amorphous 33.3Ta2O5-44ZrO2-22.7HfO2 (mol%) by r2SCAN with HSE06's shift (remark: a learned potential made the glass) => theoretical Tauc gap 4.78 eV, refractive index at 633 nm 2.141
a-Ge20Sb15Te37Se28 by r2SCAN with HSE06's shift (remark: a learned potential made the glass; this method failed a lab check: Tauc gap, between like materials) => theoretical Tauc gap 0.863 eV
amorphous Hf57Si34Al9 oxide by r2SCAN with HSE06's shift (remark: a learned potential made the glass) => theoretical Tauc gap 5.75 eV, refractive index at 633 nm 1.846
amorphous 54SiO2-29ZnO-17GeO2 (mol%) by r2SCAN with HSE06's shift (remark: a learned potential made the glass) => theoretical Tauc gap 4.63 eV, refractive index at 633 nm 1.582
amorphous Si64Ge31P5 oxide by r2SCAN with HSE06's shift (remark: a learned potential made the glass) => theoretical Tauc gap 5.78 eV, refractive index at 633 nm 1.527
amorphous 84.1HfO2-13.3SiO2-2.6Y2O3 (mol%) by r2SCAN with HSE06's shift (remark: a learned potential made the glass) => theoretical Tauc gap 5.59 eV, refractive index at 633 nm 2.029
amorphous As23In7Se70 by r2SCAN with HSE06's shift (remark: a learned potential made the glass; this method failed a lab check: Tauc gap, between like materials) => theoretical Tauc gap 1.48 eV
a-Si0.57Ca0.43O0.569N0.668 by r2SCAN with HSE06's shift (remark: a learned potential made the glass) => theoretical Tauc gap 4.55 eV, refractive index at 633 nm 1.884